Relaxed structures from a DFT study of N on O's site next to Si on Hf's site in HfZrO4 (Pc); polar orthorhombic phase, Hf and Zr in alternate (001) planes, on the O site with 2 Hf and 2 Zr at a mean 2.19 Å

They can include metastable forms, forms that only their symmetry keeps from distorting, and reference structures, such as a clean host or a free molecule. Many lattices were held, and may come from another functional. Learned potentials proposed many of the starting structures, and made any amorphous part.

A supercell with the defect (23 Hf, 1 N, 95 O, 1 Si and 24 Zr atoms, charge +2, net moment 1 μB), relaxed in HSE06:
144
Lattice="-5.2731 -10.1022 5.0861 -5.25 5.0511 -10.1482 5.2808 -5.0511 -10.1641" pbc="T T T"
Zr -0.151 -1.215 -17.776
O -1.391 0.135 -16.477
O -0.754 -2.344 -16.03
Hf -2.44 -1.189 -15.225
Hf 0.298 -3.788 -15.097
Si -2.775 -6.586 -14.817
O -3.723 -5.408 -14.132
O -3.808 -0.204 -13.962
O -1.18 0.191 -13.966
O -1.086 -4.757 -13.899
O -1.949 -7.237 -13.542
O -4.5 -2.949 -13.461
O -4.544 -7.94 -13.388
O 0.809 -2.791 -13.399
O -1.879 -2.165 -13.441
Zr -2.798 -8.985 -12.65
Zr -5.444 -6.275 -12.656
Zr -0.105 -6.186 -12.697
Zr -2.71 -3.874 -12.734
Zr 2.553 -3.844 -12.651
Zr -0.137 -1.132 -12.666
Zr -2.783 1.187 -12.688
O -4.018 -5.237 -11.494
O -4.043 -10.299 -11.403
O -1.409 -9.94 -11.403
O 1.231 -5.216 -11.418
O -1.397 -4.877 -11.403
O 3.875 -4.88 -11.397
O -4.033 -0.164 -11.41
O -1.404 0.203 -11.404
O -0.742 -7.275 -10.972
O -3.353 -7.911 -10.891
O -5.992 -7.262 -10.864
O -3.331 -2.851 -10.93
O 1.932 -2.855 -10.858
O -5.961 -2.205 -10.881
O -0.706 -2.188 -10.885
O -3.372 2.238 -10.896
Hf 0.173 -8.936 -10.209
Hf -2.438 -6.237 -10.169
Hf 2.809 -6.229 -10.153
Hf -5.052 -3.897 -10.192
Hf -2.431 -1.187 -10.164
Hf -2.428 -11.268 -10.118
Hf -5.075 -8.93 -10.137
Hf 0.194 -3.854 -10.144
Hf -5.077 1.199 -10.143
O -3.813 -10.258 -8.879
O -1.178 -9.9 -8.891
O -3.821 -5.232 -8.928
O 1.431 -5.222 -8.893
O -6.448 -4.864 -8.881
O -1.195 -4.862 -8.892
O 4.068 -4.867 -8.882
O -3.824 -0.184 -8.902
O -1.188 0.184 -8.879
O -6.475 0.242 -8.743
O -1.884 -12.29 -8.369
O -4.55 -7.906 -8.355
O 0.728 -7.886 -8.434
O -1.903 -7.227 -8.384
O 3.33 -7.21 -8.377
O -4.527 -2.877 -8.413
O -7.139 -2.198 -8.38
O -1.925 -2.181 -8.366
O -4.537 2.19 -8.374
O -7.185 -7.218 -8.327
O 0.707 -2.866 -8.344
Zr 2.35 -8.866 -7.675
Zr -5.333 -1.185 -7.72
Zr -0.142 -11.272 -7.62
Zr -2.774 -8.899 -7.602
Zr -5.409 -6.239 -7.613
Zr -0.16 -6.201 -7.624
Zr -8.009 -3.865 -7.634
Zr -2.776 -3.871 -7.629
Zr 2.474 -3.877 -7.602
Zr -0.16 -1.184 -7.603
Zr -2.794 1.195 -7.595
O 1.127 -10.141 -6.482
O -4.052 -10.264 -6.313
O -1.45 -9.934 -6.33
O -4.02 -5.233 -6.347
O 1.218 -5.239 -6.332
O -9.285 -5.144 -6.314
O -1.408 -4.871 -6.33
O -6.647 -4.788 -6.299
O -4.186 -0.092 -6.343
O -1.457 0.161 -6.314
O -5.944 -2.092 -5.865
O -0.723 -12.31 -5.81
O -3.359 -7.89 -5.803
O 1.925 -7.913 -5.834
O -0.721 -7.272 -5.847
O -5.988 -7.216 -5.785
O 1.909 -2.862 -5.795
O -3.421 -2.808 -5.846
O -0.74 -2.219 -5.803
N -6.781 -1.026 -5.829
O -3.321 2.229 -5.791
O -8.635 -2.75 -5.59
Hf -2.453 -11.275 -5.057
Hf -5.087 -8.91 -5.054
Hf 0.166 -8.938 -5.124
Hf -7.71 -6.214 -5.06
Hf -2.424 -6.246 -5.073
Hf 0.182 -3.881 -5.064
Hf 0.141 -13.981 -5.045
Hf -5.028 -3.951 -5.023
Hf -2.436 -1.204 -5.044
O -3.819 -10.272 -3.796
O -1.153 -9.953 -3.81
O -9.102 -5.245 -3.788
O -3.822 -5.209 -3.84
O -6.458 -4.874 -3.779
O -1.176 -4.898 -3.788
O -3.757 -0.145 -3.789
O -1.149 0.167 -3.785
O -1.936 -12.298 -3.265
O -4.543 -7.911 -3.274
O -1.896 -7.257 -3.289
O -7.198 -7.238 -3.274
O 0.712 -2.865 -3.287
O -4.551 -2.832 -3.318
O -1.903 -2.194 -3.282
Zr -2.783 -8.924 -2.523
Zr -5.428 -6.27 -2.514
Zr -0.121 -6.281 -2.529
Zr -2.765 -3.867 -2.516
Zr -0.124 -1.185 -2.511
O -4.054 -5.22 -1.301
O -4.069 -10.276 -1.236
O -1.422 -9.936 -1.25
O -1.411 -4.876 -1.21
O -3.37 -2.843 -0.751
O -3.357 -7.896 -0.727
O -5.978 -7.256 -0.714
O -0.735 -2.194 -0.726
Hf -2.469 -11.289 0.02
Hf -5.088 -8.923 0.036
Hf -2.46 -6.247 0.01
O -3.85 -5.228 1.196
O -3.809 -10.272 1.284
O -4.516 -7.912 1.833
